| compound | symmetry | case | functional | elastic strain energy [meV/atom] | mean in-plane stress σ_∥ (positive = tensile) [GPa] |
|---|---|---|---|---|---|
| Ti2SnPtS8 | P3m1 | -2.4% biaxial strain in the (0001) plane | r2SCAN+rVV10 | 14.75 | -4.857 |